RhPt [P4/nmm], V_Rh^{×}, 32-atom supercell by r²SCAN+SOC => density of states within about 0.4 eV of the Fermi level 1.339 states/eV per atom
CrPd4, (001)-cut slab, roughly 8 Å in thickness, outermost Cr sites occupied by Ta by TM => work function 4.83 eV
MgYHgTl [F-43m], (110) surface, 7.6 Å film by SevenNet-0 (machine-learned potential) => surface energy 0.52 J/m2
Mn5Co6Ge [Immm], neutral Ge-on-Mn antisite (site 2 of 3), 24-atom cell by HSE06 => density of states within about 0.4 eV of the Fermi level 0.288 states/eV per atom, spin polarisation near the Fermi level -7.60 %, net spin moment of the cell 50.39 μB, largest spin moment on one atom 3.644 μB
Mg9LaY2 [R-3m], Ba substituting for La, 1 in 4 by HSEsol => density of states within about 0.4 eV of the Fermi level 0.690 states/eV per atom
Nb4AlB [P4/mcc], neutral Nb vacancy, 24-atom cell by HSE06 => density of states within about 0.4 eV of the Fermi level 0.498 states/eV per atom
Cu2SnSSe2 [Cm] by PBEsol => lattice constant a 6.784 Å, lattice constant b 11.80 Å, lattice constant c 6.495 Å
Hg2Zn4SeTe5 [Cm], Al_Hg (next to 2 Se and 2 Te), sublattice concentration 1/6 by mBEEF (remark: doubtful: it includes the strain energy of another functional's geometry) => substitution energy -0.29 eV
Mg2Pt9Sb [P4/mmm], Cd_Mg, sublattice concentration 1/8 by AM05 => density of states within about 0.4 eV of the Fermi level 0.628 states/eV per atom
Ti3VO8 [Immm], (010) surface, 9.7 Å film by HSE06 => ionization potential 7.91 eV
φ-AgIn2 [I4/mcm], Sr substituting for In, 1 in 16 by r2SCAN (remark: doubtful: the k-mesh, or the interpolation on it, may be too coarse) => lattice constant a 6.900 Å, lattice constant c 5.801 Å
PtNi3Al4 [I4/mmm], Cd substituting for Al, 1 in 16 by HSE06 => density of states within about 0.4 eV of the Fermi level 0.328 states/eV per atom
Ca3Mg2Al, (110)-cut slab, ~11 Å thick by SCAN+rVV10 => work function 3.17 eV
LaCuO3 [Imma], neutral O vacancy (6-fold site), 40-atom cell by PBEsol => density of states within about 0.4 eV of the Fermi level 0.283 states/eV per atom
As [P-3m1], neutral N interstitial, 36-atom cell, from the pure elements by rVV10 => formation energy 1.92 eV
Sc4BiSbS2 [C2/c] by r2SCAN => calculated band gap 0.00 eV
MnFe2F8 [I-42m] by BEEF-vdW (remark: not the ground state; doubtful: the result may owe much to the strain of another method's geometry) => magnetic moment 1.35 μB/atom
ScSbSe3 [P2_1/m] by HSE06+D3 => lattice constant a 6.989 Å, lattice constant b 3.880 Å, lattice constant c 9.803 Å, density 5.043 g/cm³, mean distance to the nearest neighbour 2.669 Å, β of the conventional cell 89.80 °
BiSb3Se8 [P1] by rev-vdW-DF2 => calculated band gap 0.48 eV
Mg2Zn2Al [P4/mbm], (100) face, film thickness 6.6 Å by HSE06 => work function 3.70 eV
ordered W0.5Mo0.5GeSi [Amm2], (010) face, film thickness 6.9 Å by N12 (remark: doubtful: it includes the strain energy of another functional's geometry) => surface energy 2.33 J/m2
Ti5NbAl6 [Immm], (001) face, film thickness 11.9 Å by r²SCAN+SOC (remark: doubtful: it includes the strain energy of another functional's geometry) => surface energy 1.75 J/m2
ordered Zr0.5Ti0.5As [R3m] by PBEsol => density of states within about 0.4 eV of the Fermi level 0.383 states/eV per atom
ScAuSn [P6_3mc], (10-10) face, film thickness 3.9 Å by r2SCAN => density of states within about 0.2 eV of the Fermi level 0.973 states/eV per atom